{"compound": "rhombohedral CaSnF6(01-12) covered by 4H SiC(10-10)", "method": "r2SCAN+rVV10 with HSE06 band edges", "ΔEv (film relative to the substrate) [eV]": 5.17, "ΔEc (film relative to the substrate) [eV]": 0.346}